Formula, Space group, Method, Remark, Bulk modulus K [GPa]
ordered Cd0.5Hg0.5BeTe2, I-42m, DFT (PBEsol), -, 50
ordered Cd0.2Zn0.8Te, I-4, bond-order (force field), -, 51
Co3GeSi2, P-3m1, DFT (r2SCAN), -, 208
CuNiZr2, P21/m, DFT (PBEsol), -, 135
Ag2Li11MgNi4, Cm, MACE-MPA-0 (machine-learned potential), -, 39
Au2CsP, Cmcm, MACE-MPA-0 (machine-learned potential), -, 28
ordered RhAsTe0.5Se0.5, P21, BEEF-vdW, -, 112
Pd8GaTe2, P-1, PET-OMAD-S (machine-learned potential), -, 154
FeNi3Pd, P-1, EAM (force field), -, 147
KNaPtAs2, Cmcm, MACE-MPA-0 (machine-learned potential), -, 20
Ti4Mn4Co4Sn3Ge, P-43m, MACE-MPA-0 (machine-learned potential), -, 144
HgO3Si, R-3c, DFT (PBEsol), -, 237
SeTi3, Pm-3n, DFT (r2SCAN), -, 121
Ba2CaZn11, Immm, DFT (r2SCAN), "doubtful: the cells may differ in a second way, such as a distortion that only some of them made, so their differences needn't come from the stated change", 43
Ca5LaN4, C2/m, DFT (PBEsol), -, 60
ordered Ga2SiSe0.5S0.5, I-4, vdW-DF2, -, 45
Ba2HfS2Se2, I4/mmm, PET-OMat-S (machine-learned potential), -, 52
MgMnNNi2, P4/mmm, DFT (r2SCAN), -, 155
PtRh3Ni2Al6, I4mm, DFT (PBEsol), -, 196
MnP-type PdSi, Pnma, DFT (r2SCAN), -, 163
GdO4Sb, P2/c, SevenNet-0 (machine-learned potential), -, 109
AgAu2Mg3Pt2, R-3m, MACE-MPA-0 (machine-learned potential), -, 99
ordered W0.5Mo0.5S0.5Se1.5, P21/m, rVV10, -, 52
AlMoPtTiW4, Pm, DFT (r2SCAN), -, 259